Calculated properties

r2SCAN with the RPA's correction gives a neutral O vacancy in Ca6HfO8 (Fm-3m) an energy of a vacancy of O with the RPA's correction of 7.30 eV. r2SCAN with the RPA's correction predicts that a neutral O vacancy (VO) in monoclinic AgO has an energy of a vacancy of O with the RPA's correction of 1.09 eV. r2SCAN with the RPA's correction gives a neutral O vacancy in ferroelectric LiNbO3 (R3c) an energy of a vacancy of O with the RPA's correction of 6.33 eV. r2SCAN with the RPA's correction gives a neutral O vacancy (VO) in NaScGe₂O₆ pyroxene an energy of a vacancy of O with the RPA's correction of 3.96 eV. r2SCAN with the RPA's correction gives a neutral O vacancy (VO) in scheelite-type CaMoO₄ an energy of a vacancy of O with the RPA's correction of 5.19 eV. r2SCAN with the RPA's correction gives a neutral O vacancy (VO) in BiPd₃O₆ (Cmmm, No. 65) an energy of a vacancy of O with the RPA's correction of 1.31 eV. r2SCAN with the RPA's correction predicts that a neutral O vacancy in Ru2O5 (C2/c) has an energy of a vacancy of O with the RPA's correction of 2.31 eV. r2SCAN with the RPA's correction predicts that a neutral O vacancy (VO) in Ba₂HfO₄ (I4/mmm, No. 139) has an energy of a vacancy of O with the RPA's correction of 6.92 eV. r2SCAN with the RPA's correction predicts that a neutral O vacancy (Vac_{O}) in CrVO4-type InVO₄ has an energy of a vacancy of O with the RPA's correction of 4.54 eV. r2SCAN with the RPA's correction predicts that a neutral O vacancy (VO) in LiSc₂GaO (P4/mmm, No. 123) has an energy of a vacancy of O with the RPA's correction of 6.93 eV. r2SCAN with the RPA's correction predicts that a neutral O vacancy in KErW2O8 (C2/c) has an energy of a vacancy of O with the RPA's correction of 5.54 eV. r2SCAN with the RPA's correction predicts that a neutral O vacancy in Mg2GeO4 (Fd-3m) has an energy of a vacancy of O with the RPA's correction of 5.13 eV. r2SCAN with the RPA's correction predicts that a neutral O vacancy (VO) in ZnGaAlO₄ (Imma, No. 74) has an energy of a vacancy of O with the RPA's correction of 5.67 eV. r2SCAN with the RPA's correction gives a neutral O vacancy (VO) in Ba₂IrO₄ (I4/mmm, No. 139) an energy of a vacancy of O with the RPA's correction of 3.12 eV. r2SCAN with the RPA's correction predicts that a neutral O vacancy (VO) in LaZnGeO (P4/nmm, No. 129) has an energy of a vacancy of O with the RPA's correction of 4.68 eV. r2SCAN with the RPA's correction gives a neutral O vacancy (VO) in wolframite-type ScTaO₄ an energy of a vacancy of O with the RPA's correction of 6.67 eV.